DFT (r2SCAN) gives a (100) slab of Y-Pd compound Y3Pd2 (space group P4/mbm) (11.5-Å-thick slab) a mean distance to the nearest neighbour of 2.854 Å, a distance between the film's outermost nuclei of 9.976 Å and a shortest distance between two atoms of 2.775 Å.
DFT-PBEsol gives a (10-10) slab of Pd-Ni compound PdNi5 (space group P-62m) (11.3-Å-thick slab) a mean distance to the nearest neighbour of 2.416 Å, a distance between the film's outermost nuclei of 9.837 Å and a shortest distance between two atoms of 2.337 Å.
hybrid DFT (HSE06) predicts that a (100) slab of AgCuIn2Te4 (silver copper indium telluride) (space group I-42m) (12.6-Å-thick slab) has a mean distance to the nearest neighbour of 2.655 Å, a distance between the film's outermost nuclei of 13.36 Å and a shortest distance between two atoms of 2.560 Å.
DFT (r2SCAN) predicts that the (100) surface of Au2Cu2SnBi (space group I4mm) (8.4 Å film) has a mean distance to the nearest neighbour of 2.653 Å, a distance between the film's outermost nuclei of 6.663 Å and a shortest distance between two atoms of 2.558 Å.
DFT (r2SCAN) gives a (100) slab of CaMgSb (calcium magnesium antimonide) (space group I4/mmm) (4.4-Å-thick slab) a mean distance to the nearest neighbour of 3.005 Å, a distance between the film's outermost nuclei of 2.438 Å and a shortest distance between two atoms of 2.949 Å.
DFT (r2SCAN) gives a (111)-oriented cubic Sn3Y surface (8.0-Å-thick slab) a mean distance to the nearest neighbour of 3.203 Å, a distance between the film's outermost nuclei of 5.592 Å and a shortest distance between two atoms of 3.131 Å.
hybrid DFT (HSE06) predicts that the (010) surface of CdHg2Zn2Te5 (space group R3m) (8.9 Å film) has a mean distance to the nearest neighbour of 2.689 Å, a distance between the film's outermost nuclei of 7.559 Å and a shortest distance between two atoms of 2.605 Å.
DFT (r2SCAN) gives a (110) slab of Hf-Zr-Zn compound HfZr4Zn (space group P4/mmm) (4.4-Å-thick slab) a mean distance to the nearest neighbour of 2.873 Å, a distance between the film's outermost nuclei of 2.122 Å and a shortest distance between two atoms of 2.802 Å.
DFT (r2SCAN) gives a (110)-oriented ordered La2AsTe0.5S0.5 surface (space group Imma) (9.2-Å-thick slab) a mean distance to the nearest neighbour of 2.988 Å, a distance between the film's outermost nuclei of 6.924 Å and a shortest distance between two atoms of 2.853 Å.
DFT (r2SCAN) gives a (100) slab of Hf-Pd-Cu compound Hf2PdCu2 (space group P4/mbm) (13.6-Å-thick slab) a mean distance to the nearest neighbour of 2.561 Å, a distance between the film's outermost nuclei of 12.17 Å and a shortest distance between two atoms of 2.423 Å.
DFT (r2SCAN) gives a (11-20) slab of CuTiGe (copper titanium germanide) (space group P63mc) (4.1-Å-thick slab) a mean distance to the nearest neighbour of 2.566 Å, a distance between the film's outermost nuclei of 2.451 Å and a shortest distance between two atoms of 2.556 Å.
DFT-PBEsol gives a (110) slab of Cu-Al compound Cu7Al3 (space group C2/m) (7.1-Å-thick slab) a mean distance to the nearest neighbour of 2.462 Å, a distance between the film's outermost nuclei of 6.333 Å and a shortest distance between two atoms of 2.335 Å.
hybrid DFT (HSE06) predicts that a (010)-oriented Al3BNP3 surface (space group Cm) (5.2-Å-thick slab) has a mean distance to the nearest neighbour of 1.941 Å, a distance between the film's outermost nuclei of 4.339 Å and a shortest distance between two atoms of 1.411 Å.
DFT (r2SCAN) gives a (110) slab of Sc-Au-Ag compound ScAuAg (space group I4mm) (5.0-Å-thick slab) a mean distance to the nearest neighbour of 2.801 Å, a distance between the film's outermost nuclei of 2.520 Å and a shortest distance between two atoms of 2.769 Å.
DFT (r2SCAN) predicts that the (100) surface of ScMnPt2 (space group I4/mmm) (8.2 Å film) has a mean distance to the nearest neighbour of 2.722 Å, a distance between the film's outermost nuclei of 6.808 Å and a shortest distance between two atoms of 2.654 Å.
DFT (r2SCAN) gives the (110) surface of Sc5CoGa4 (space group P4/mmm) (6.8 Å film) a mean distance to the nearest neighbour of 2.825 Å, a distance between the film's outermost nuclei of 4.757 Å and a shortest distance between two atoms of 2.572 Å.
DFT (r2SCAN) gives a (100) slab of CaFeNiAs2 (calcium iron nickel arsenide) (space group I-4m2) (7.9-Å-thick slab) (remark: not the ground state) a mean distance to the nearest neighbour of 2.450 Å, a distance between the film's outermost nuclei of 6.902 Å and a shortest distance between two atoms of 2.258 Å.
DFT (r2SCAN) predicts that a (10-10) slab of Sr-Mg compound Sr5Mg (space group P-62m) (6.1-Å-thick slab) has a mean distance to the nearest neighbour of 3.927 Å, a distance between the film's outermost nuclei of 4.212 Å and a shortest distance between two atoms of 3.861 Å.
hybrid DFT (HSE06) predicts that the (010) surface of SnGeBi2Se5 (space group Cm) (11.6 Å film) has a mean distance to the nearest neighbour of 2.640 Å, a distance between the film's outermost nuclei of 9.236 Å and a shortest distance between two atoms of 2.519 Å.
DFT (r2SCAN) predicts that a (100) slab of La-Ru-Au compound La4RuAu (space group C2/c) (8.3-Å-thick slab) has a mean distance to the nearest neighbour of 2.823 Å, a distance between the film's outermost nuclei of 7.099 Å and a shortest distance between two atoms of 2.752 Å.
hybrid DFT (HSE06) gives the (100) surface of BaMgY2O5 (space group Immm) (3.8 Å film) a mean distance to the nearest neighbour of 2.195 Å, a distance between the film's outermost nuclei of 2.573 Å and a shortest distance between two atoms of 2.115 Å.
DFT (r2SCAN) predicts that a (100) slab of Pd-Au compound Pd3Au (space group I4/mmm) (9.8-Å-thick slab) has a mean distance to the nearest neighbour of 2.777 Å, a distance between the film's outermost nuclei of 7.974 Å and a shortest distance between two atoms of 2.767 Å.
DFT (r2SCAN) gives a (100) slab of Mg-Pd-In compound Mg2Pd2In3 (space group C2/m) (9.1-Å-thick slab) a mean distance to the nearest neighbour of 2.671 Å, a distance between the film's outermost nuclei of 7.595 Å and a shortest distance between two atoms of 2.630 Å.
DFT (r2SCAN) predicts that a (010) slab of Mg-Pt-Pd compound Mg2PtPd3 (space group Cmmm) (6.1-Å-thick slab) has a mean distance to the nearest neighbour of 2.730 Å, a distance between the film's outermost nuclei of 3.942 Å and a shortest distance between two atoms of 2.730 Å.
DFT-PBEsol predicts that a film with its surfaces parallel to the (10-10) planes of K2AlF6 (potassium aluminum fluoride) (film thickness ~10 Å, plane indexed on the ordered lattice, Na replacing the outermost K atoms) has a mean distance to the nearest neighbour of 1.952 Å, a height between the outermost atoms of 8.082 Å and a distance from a replaced site to the nearest atom of the rest of the film of 2.291 Å.
DFT (r2SCAN) gives a (001) slab of Cu2RhSe4 (copper rhodium selenide) (space group P2/m) (11.4-Å-thick slab) a mean distance to the nearest neighbour of 2.344 Å, a distance between the film's outermost nuclei of 9.071 Å and a shortest distance between two atoms of 2.268 Å.
hybrid DFT (HSE06) predicts that the (010) surface of CdSnO3 (space group P21/m) (11.4 Å film) has a mean distance to the nearest neighbour of 2.014 Å, a distance between the film's outermost nuclei of 10.44 Å and a shortest distance between two atoms of 1.921 Å.
DFT (r2SCAN) predicts that a (111) slab of Ti2Co6B (titanium cobalt boride) (space group Fm-3m) (12.5-Å-thick slab) (remark: doubtful) has a mean distance to the nearest neighbour of 2.055 Å, a distance between the film's outermost nuclei of 10.63 Å and a shortest distance between two atoms of 1.909 Å.
hybrid DFT (HSE06) gives the (110) surface of KLiO (space group Cmce) (12.8 Å film) a mean distance to the nearest neighbour of 2.111 Å, a distance between the film's outermost nuclei of 11.95 Å and a shortest distance between two atoms of 1.739 Å.
hybrid DFT (HSE06) predicts that a (100) slab of Cs2VF4 (cesium vanadium fluoride) (space group I4/mmm) (4.2-Å-thick slab) (remark: not the ground state) has a mean distance to the nearest neighbour of 2.292 Å, a distance between the film's outermost nuclei of 3.008 Å and a shortest distance between two atoms of 2.018 Å.
DFT (r2SCAN) predicts that the (11-20) surface of Sr6Rh2Ag (space group P-31m) (7.4 Å film) has a mean distance to the nearest neighbour of 2.880 Å, a distance between the film's outermost nuclei of 6.058 Å and a shortest distance between two atoms of 2.685 Å.
DFT-PBEsol predicts that a (100) slab of ZrFe4Si2 (zirconium iron silicide) (space group P42/mnm) (10.3-Å-thick slab) has a mean distance to the nearest neighbour of 2.345 Å, a distance between the film's outermost nuclei of 9.768 Å and a shortest distance between two atoms of 2.274 Å.